First-principles data

| compound | system | functional | remark | energy cost of removal at the easiest site found, with any ligands abstracted from the surface [eV] |
|---|---|---|---|---|
| H-covered buckled-dimer Si0.5Ge0.5(100)-p(2×2) (3.3 H per nm², starting from the bare surface) | removal of one surface atom as SiH(g), A = 1.23 nm² per surface cell | r²SCAN+rVV10 | not checked against measurements; an upper bound; one random arrangement of the alloy | 6.37 |
| Br-exchanged Ge(111):H (one H per top Ge atom) with 2.4 H per nm² converted to Br | removal of one surface atom as GeBr2(g), A = 1.25 nm² per surface cell | HSE06//r²SCAN+rVV10 | not checked against measurements; an upper bound | 4.34 |
| tetragonal SrTiO3(001) with a SrO top layer, initially bare, after 5.0 HCl per nm² are adsorbed | removal of one surface atom as SrCl2(g), A = 1.21 nm² per surface cell | rev-vdW-DF2//r²SCAN+rVV10 | not checked against measurements; a rebuilt layer, which a real surface needn't reach; an upper bound | 3.97 |
| Br/4H-SiC(11-20) at 7.5 Br per nm², starting from the bare surface | removal of one surface atom as CBr4(g), A = 1.07 nm² per surface cell | rev-vdW-DF2//r²SCAN+rVV10 | not checked against measurements; an upper bound | 6.89 |